Calculated properties

Crystal & Symmetry & System & experimental value & Theory & Remark & Result \\
\hline
Al2PAs & R3m & - & - & PW91 & - & CBM effective mass 0.33 mₑ \\
NdMn$_{2}$Si$_{2}$ & I4/mmm, No. 139 & -1% axial strain in the [001] direction & unstrained NdMn2Si2 (ThCr2Si2 type, I4/mmm): saturation moment per atom = 1.03 μB (powder, 4.2 K, at 20 kOe, Faraday method) & DFT (r2SCAN) & - & magnetic moment 1.47 μ_B/atom \\
HfPtS$_{2}$Se$_{2}$ & Pm, No. 6 & - & - & GW (G0W0@PBE) & - & theoretical lowest direct band-gap energy E$_{dir}$ 1.394 eV \\
AuCuIn$_{4}$ & I422, No. 97 & - & - & MACE-MPA-0 (machine-learned potential) & without LO-TO splitting & ω$_{max}$(Γ) 163 cm⁻¹ \\
ordered SnHf$_{0.5}$Zr$_{0.5}$O$_{3}$ & P4/mmm, No. 123 & - & - & LAK & - & ΔH$_{f}$ -2.63 eV per atom \\
wurtzite GaSb & P6$_{3}$mc, No. 186 & uniaxially strained by -1.5% along [0001], zero transverse strain & - & MACE-MPA-0+D3(BJ) (machine-learned potential) & - & total energy per atom referenced to zero strain 2.430 meV per atom; uniaxial stress (+ tensile, − compressive) -1.857 GPa \\
SnSi$_{2}$Ge$_{3}$ & I$\bar{4}$m2, No. 119 & - & - & AM05 & doubtful: the gap is so narrow that the bands may be inverted & CBM effective mass 0.08 mₑ \\
Tl$_{3}$Mg & P6$_{3}$/mmc, No. 194 & - & - & WC & doubtful & density of electronic states g(E) within roughly 0.2 eV on either side of the Fermi level 0.446 states/eV per atom \\